Computed values

When AuGaLaMg in F4̄3m, #216 is calculated with DFT (LDA), the E_f is -0.61 eV atom⁻¹.
Experimentally, AgBr (Fm-3m) has a static permittivity of 12.44 (290 K). We ran DFT (LDA) on rock-salt AgBr in Fm3̄m, #225 and found that its ε(0) is 12.9.
In the lab, CuLaNi4 (P6/mmm) shows a formation enthalpy of -0.247 eV/atom (298 K, aluminum solution calorimetry). We ran DFT-HSE06 on CuLaNi₄ in F4̄3m, #216 and found that its E_f is -0.11 eV atom⁻¹.
We ran DFT-PBEsol on Cd₅Mg₂Te₇ in Imm2, #44 and found that its volume is 33.9 Å³/atom.